Task: estimate the DFT (r2SCAN) result for NaCl-type strontium monosulfide (remark: without LO-TO splitting).
Answer: ω_max(Γ) 185 cm^-1
Measurements on SrS (Fm-3m) find a zone-centre TO phonon of 194 cm⁻¹ (NaCl type).

Task: estimate the rSCAN result for CGeSi4 in No. 156 (remark: doubtful: it includes the strain energy of another functional's geometry).
Answer: E_f 0.4 eV/atom

Q: What does DFT-PBEsol give for CuPt-ordered InAlP2 in R3m (at 2 GPa)?
A: The relative change in volume ΔV/V_0 is -2.466 %.

Q: What does DFT-PBEsol give for WMo7N8 in No. 156 (+0.5% (0001) biaxial strain)?
A: The DOS within ~0.4 eV of E_F is 0.393 states/eV per atom, the strain-induced change in total energy is 0.877 meV atom⁻¹ and the half-trace of the in-plane stress tensor (compression negative) is 3.195 GPa.

Q: What does DFT-PBEsol give for YInGa2O6 in No. 164 (+1.5% (0001) biaxial strain)?
A: The volume per atom is 12 Å³ per atom.

Q: What does DFT (r2SCAN) give for barium zinc fluoride in No. 36 (+1% [100] uniaxial strain, lateral dimensions fixed)?
A: The lowest ω_opt(Γ) (< 0 if imaginary) is 52.38 cm^-1, the orientationally averaged electronic relative permittivity ε_r,∞ is 2.401 and the n_∞ (orientational average) is 1.550.
When unstrained BaZnF4 (Cmc21) is measured, the refractive index is 1.4967 (at 589 nm, least principal value).

Task: estimate the SevenNet-l3i5 (machine-learned potential) result for ReO3-type tungstia (uniaxial strain ε = -3% along [001]).
Answer: strain-induced change in total energy 26.03 meV atom⁻¹ and uniaxial stress σ (positive in tension) -20.16 GPa

Q: What does DFT (LDA) give for Ti2TaRu3 in No. 123?
A: The volume per atom is 14 Å³ per atom.